Computed values

Calculations on isopropoxodimethylaluminium adsorbed on a full inhibitor layer of acetic acid (bound by AcOH → C2H3O2* + ½ H2; 7.4 per nm²) on clean W(110) surface (lateral cell area: 1.48 nm²) with transition-state theory on rev-vdW-DF2//r²SCAN+rVV10 (remark: not checked against measurements; with estimated vibrations) yield a Arrhenius activation energy of molecular desorption (250 °C) of 1.26 eV, a log10 of the rate constant of molecular desorption in s⁻¹ (150 °C) of 4.8, a log10 of the rate constant of molecular desorption in s⁻¹ (250 °C) of 7.7 and a log10 of the rate constant of molecular desorption in s⁻¹ (350 °C) of 9.7.
With transition-state theory on optB88-vdW//r²SCAN+rVV10, we obtain for bis(ethylcyclopentadienyl)ruthenium adsorbed on a full inhibitor layer of thiophene (bound by thiophene → C4H4S*; 2.5 per nm²), less one molecule per cell, on clean Ru(0001) surface (lateral cell area: 1.57 nm²) (remark: not checked against measurements; with estimated vibrations) a Arrhenius activation energy of molecular desorption (250 °C) of 1.17 eV, a log10 of the rate constant of molecular desorption in s⁻¹ (150 °C) of 4.2, a log10 of the rate constant of molecular desorption in s⁻¹ (250 °C) of 6.9 and a log10 of the rate constant of molecular desorption in s⁻¹ (350 °C) of 8.7.
With transition-state theory on HSE06-D3(BJ)//r²SCAN+rVV10, we obtain for WF6 adsorbed on a full inhibitor layer of bis(dimethylamino)dimethylsilane (bound by SiMe2(NMe2)2 + H* → SiC4H12N* + C2H7N; 1.8 per nm²), less one molecule per cell, on a-Al₂O₃ with a surface OH coverage of 7.2 per nm² (lateral cell area: 1.11 nm²) (remark: not checked against measurements; one patch of a glass that a learned potential made; the slab has a lower form; with estimated vibrations) a Arrhenius activation energy of molecular desorption (400 °C) of 1.00 eV, a log10 of the rate constant of molecular desorption in s⁻¹ (250 °C) of 8.1, a log10 of the rate constant of molecular desorption in s⁻¹ (400 °C) of 10.2 and a log10 of the rate constant of molecular desorption in s⁻¹ (550 °C) of 11.6.
Calculations on HfCl4 adsorbed on a full inhibitor layer of bis(dimethylamino)dimethylsilane (bound by SiMe2(NMe2)2 + H* → SiC4H12N* + C2H7N; 1.4 per nm²) on Cu₂O(100) with bridging OH at an areal density of 5.6/nm², standing in for copper's native oxide (lateral cell area: 1.43 nm²) with transition-state theory on r²SCAN+rVV10 (remark: not checked against measurements; with estimated vibrations) yield a Arrhenius activation energy of molecular desorption (250 °C) of 1.79 eV, a log10 of the prefactor of molecular desorption in s⁻¹ (250 °C) of 17.5, a log10 of the rate constant of molecular desorption in s⁻¹ (150 °C) of -3.7, a log10 of the rate constant of molecular desorption in s⁻¹ (250 °C) of 0.3 and a log10 of the rate constant of molecular desorption in s⁻¹ (350 °C) of 3.1.
With transition-state theory on rev-vdW-DF2//r²SCAN+rVV10, we obtain for HfCl4 adsorbed on a full inhibitor layer of HCOOH (bound by HCOOH + NH2* → CHO2* + NH3; 4.3 per nm²), less one molecule per cell, on a-Si₃N₄ with 4.3 NH₂/nm² and 4.3 NH/nm² (lateral cell area: 1.16 nm²) (remark: not checked against measurements; one patch of a glass that a learned potential made; the slab has a lower form; with estimated vibrations) a Arrhenius activation energy of molecular desorption (250 °C) of 1.32 eV, a log10 of the rate constant of molecular desorption in s⁻¹ (150 °C) of 2.2, a log10 of the rate constant of molecular desorption in s⁻¹ (250 °C) of 5.2 and a log10 of the rate constant of molecular desorption in s⁻¹ (350 °C) of 7.2.
With transition-state theory on optB88-vdW//r²SCAN+rVV10, we obtain for tricarbonyl(cycloheptatriene)molybdenum adsorbed on a full inhibitor layer of bis(dimethylamino)dimethylsilane (bound by SiMe2(NMe2)2 + H* → SiC4H12N* + C2H7N; 2.1 per nm²), less one molecule per cell, on a-SiO₂ with a surface OH coverage of 4.1 per nm² (lateral cell area: 1.45 nm²) (remark: not checked against measurements; one patch of a glass that a learned potential made; the reference layer relaxed to a lower form; the slab has a lower form; with estimated vibrations) a Arrhenius activation energy of molecular desorption (250 °C) of 0.92 eV, a log10 of the rate constant of molecular desorption in s⁻¹ (150 °C) of 6.9, a log10 of the rate constant of molecular desorption in s⁻¹ (250 °C) of 9.0 and a log10 of the rate constant of molecular desorption in s⁻¹ (350 °C) of 10.4.
With transition-state theory on HSE06-D3(BJ)//r²SCAN+rVV10, we obtain for HfCl4 adsorbed on a full inhibitor layer of bis(dimethylamino)dimethylsilane (bound by SiMe2(NMe2)2 + H* → SiC4H12N* + C2H7N; 1.7 per nm²), less one molecule per cell, on a-HfO₂ with a surface OH coverage of 6.7 per nm² (lateral cell area: 1.19 nm²) (remark: not checked against measurements; one patch of a glass that a learned potential made; with estimated vibrations) a Arrhenius activation energy of molecular desorption (250 °C) of 2.49 eV, a log10 of the rate constant of molecular desorption in s⁻¹ (150 °C) of -11.4, a log10 of the rate constant of molecular desorption in s⁻¹ (250 °C) of -5.7 and a log10 of the rate constant of molecular desorption in s⁻¹ (350 °C) of -1.9.
With transition-state theory on optB88-vdW//r²SCAN+rVV10, we obtain for (1-ethyl-1,4-cyclohexadiene)(ethylbenzene)ruthenium adsorbed on a full inhibitor layer of 3-hexyne (bound by hexyne → C6H9* + ½ H2; 2.8 per nm²) on TiN (100), bare (lateral cell area: 1.78 nm²) (remark: not checked against measurements; with estimated vibrations) a Arrhenius activation energy of molecular desorption (250 °C) of 0.95 eV, a log10 of the rate constant of molecular desorption in s⁻¹ (150 °C) of 7.7, a log10 of the rate constant of molecular desorption in s⁻¹ (250 °C) of 9.9 and a log10 of the rate constant of molecular desorption in s⁻¹ (350 °C) of 11.4.
With transition-state theory on r²SCAN+rVV10, we obtain for HfCl4 adsorbed on clean NiSi(010) facet (space group No. 62 in the Pnma setting, shortest lattice vector b) (lateral cell area: 1.13 nm²) (remark: not checked against measurements; includes a rearrangement of the surface; the slab has a lower form) a Arrhenius activation energy of molecular desorption (250 °C) of 2.11 eV, a log10 of the prefactor of molecular desorption in s⁻¹ (250 °C) of 18.1, a log10 of the rate constant of molecular desorption in s⁻¹ (150 °C) of -7.1, a log10 of the rate constant of molecular desorption in s⁻¹ (250 °C) of -2.3, a log10 of the rate constant of molecular desorption in s⁻¹ (350 °C) of 1.0 and a log10 of the rate constant of molecular desorption in s⁻¹ (450 °C) of 3.3.
With transition-state theory on rev-vdW-DF2//r²SCAN+rVV10, we obtain for MoCl5 adsorbed on a full inhibitor layer of C6H6 (bound by C6H6 → C6H5* + ½ H2; 2.6 per nm²), less one molecule per cell, on clean Mo(110) surface (lateral cell area: 1.54 nm²) (remark: not checked against measurements; its electronic state is in doubt; with estimated vibrations) a Arrhenius activation energy of molecular desorption (400 °C) of 5.87 eV, a log10 of the rate constant of molecular desorption in s⁻¹ (250 °C) of -38.6, a log10 of the rate constant of molecular desorption in s⁻¹ (400 °C) of -25.9 and a log10 of the rate constant of molecular desorption in s⁻¹ (550 °C) of -17.9.
With transition-state theory on rev-vdW-DF2//r²SCAN+rVV10, we obtain for iodoethane adsorbed on bare Cu(111) (0.88 nm² cell) (remark: this method missed its lab check on desorption) a Arrhenius activation energy of molecular desorption (250 °C) of 0.57 eV, a log10 of the rate constant of molecular desorption in s⁻¹ (150 °C) of 9.2, a log10 of the rate constant of molecular desorption in s⁻¹ (250 °C) of 10.5, a log10 of the rate constant of molecular desorption in s⁻¹ (350 °C) of 11.4 and a log10 of the rate constant of molecular desorption in s⁻¹ (450 °C) of 12.0.